Calculated properties

- 1T-HfS2 in P-3m1, no. 164, Pd at the Hf position (Pd_{Hf}): HSE06 (remark: a further charge may be stable) maximum stable charge state 0.00 e
- the third intermediate in the aqueous cleavage of the Ge-Ge bond of Ge(OH)3-GeH3 (a cluster model of germanium) by water (helped by H3PO4), 3 further explicit waters, etchant at 1 mol/L, associative path; at this point: adduct: B3LYP-D4/C-PCM distance between the central Ge and the leaving Ge 2.438 Å
- amorphous HfO2 with 6.7 OH per nm², band of the O-H stretch of hydrogen-bonded OH bonded to two Hf (the lower in wavenumber of 2 such; one mode per cell) at the reacting site after the step O-H* + MoO2Cl2 → O-MoO2Cl* + HCl, 1.2 nm² cell: PBEsol (remark: not checked against measurements; one small patch, and a learned potential made the glass; the product may have lower forms) I_IR per cell (E ⊥ surface) 130 km/mol
- a 5-atom Zn cluster on a free monolayer of MoS2, with one top S in 16 missing, lowest form found, unreacted with the surface: r2SCAN+rVV10 (remark: this method missed its lab check) ΔE per atom relative to bulk metal 0.72 eV, E_b = (E_slab + n E_atom − E_cluster/slab)/n 0.97 eV
- diffusion of Cu along the Σ11 (113)[1-10] symmetric tilt GB in fcc Al: r2SCAN (remark: this method missed its lab check) vacancy-mediated migration barrier of substitutional Cu on Al sites along [1-10], as an Cu–vacancy pair 0.42 eV, vacancy-mediated migration barrier of substitutional Cu on Al sites along [33-2], as an Cu–vacancy pair 0.70 eV, migration activation energy E_m of interstitial(cy) Cu parallel to [1-10] 1.36 eV, migration activation energy E_m of interstitial(cy) Cu parallel to [33-2] 1.52 eV
- a-GaZnO (Ga:Zn = 2:1), Ga atom (bonded to 4 O; 3.61 Å from the defect) at an O vacancy with one H 3.4 Å away (charge +1; as H on metal; the missing O was bonded to 2 Ga and 1 Zn; the metals nearest to the vacant site are Ga at 1.7 Å, Ga at 2.0 Å, Zn at 2.1 Å, Ga at 3.3 Å and Zn at 3.4 Å): r2SCAN (remark: such values missed their lab check; a learned potential made the glass; the sign means little, as η is near 1) NQCC C_Q for Ga-71 9.5 MHz, EFG asymmetry parameter η 0.93
- solid Ru(C7H9O2)3 (C7H9O2 has SMILES CC(=O)C1=C([O-])CCC1), molecular crystal, space group P21/c, 4 formula units per primitive cell, hypothetical packing copied from the Al analogue: r2SCAN-D4//rev-vdW-DF2 (remark: the same calculation in rev-vdW-DF2 missed its lab check on differences between like compounds) sublimation energy at 0 K without ZPE 174.9 kJ/mol, heat of sublimation at 298 K (approximated as static energy − 2RT) 169.9 kJ/mol, ΔE_disp (D4 part of the static sublimation energy) 107.5 kJ/mol
- Au impurity in the Σ5 (001) twist GB of fcc Cu, substituting on the most compressed Cu site, one solute atom per 0.64 nm²: r2SCAN (remark: this method missed its lab check) segregation energy ΔE_seg from a bulk Cu substitutional site (negative if bound) 0.02 eV
- dehydrated amorphous SiO2 with strained, exposed Si sites and 1.4 free OH/nm², C atom (bonded to 2 C and Si) of intact adsorbed SiPh(OMe)3, coverage 0.69 per nm²: r2SCAN+rVV10 (remark: one small patch, and a learned potential made the glass; the surface is metastable, as it has a lower form; at best metastable, as a reacted form is lower) C-C bond distance 1.40 Å, interatomic distance between bonded C and Si atoms 1.84 Å, height h above the top non-H atom of the adsorbate-free slab 2.1 Å
- H-terminated Si(110) with an additional 3.2 H per nm², recoil ejection of SiH3 from the surface, kick along the outward normal to the group SiH3 as a whole, which has 1 Si-Si bond to the surface and whose Si lies 0.91 Å below the highest atom, 1.25 nm² cell at 0 K, one trajectory after a recoil of 4.1 eV: r2SCAN molecular dynamics restoring force on SiH3 at 11.77 fs 1.90 eV/Å, restoring force on SiH3 at 22.05 fs 1.92 eV/Å, restoring force on SiH3 at 37.46 fs 1.64 eV/Å, restoring force on SiH3 at 55.54 fs 1.38 eV/Å, restoring force on SiH3 at 79.74 fs 0.58 eV/Å
- HfZrO4 in Pc, N on O's site next to Y on Zr's site, polar orthorhombic phase, Hf and Zr in alternate (001) planes, charge +2, on the O site with 2 Hf at 2.04 to 2.13 Å and 1 Zr at 2.17 Å: r2SCAN (remark: such values missed their lab check) O 1s BE(defective) − BE(pristine), initial state only, single atom, higher-valued of 2 kinds of site at 3.8 Å from the defect centre 0.54 eV, defect-induced change in the 1s binding energy of one oxygen atom 4.0 Å from the center of the defect (initial-state model, relative to the perfect crystal) 0.17 eV, defect-induced change in the 1s binding energy of one oxygen atom 4.4 Å from the center of the defect (initial-state model, relative to the perfect crystal) 0.49 eV, defect-induced change in the 1s binding energy of one oxygen atom 4.6 Å from the center of the defect (initial-state model, relative to the perfect crystal) 0.51 eV
- amorphous InGaZnO_x (In/Ga/Zn molar ratio 1/1/4), O atom (bonded to 1 Ga and 2 Zn at 1.83 to 1.94 Å), defect-free, quenched sample 5: r2SCAN with semicore states (remark: such values missed their lab check; a learned potential made the glass) oxygen-17 quadrupolar coupling C_Q 5.22 MHz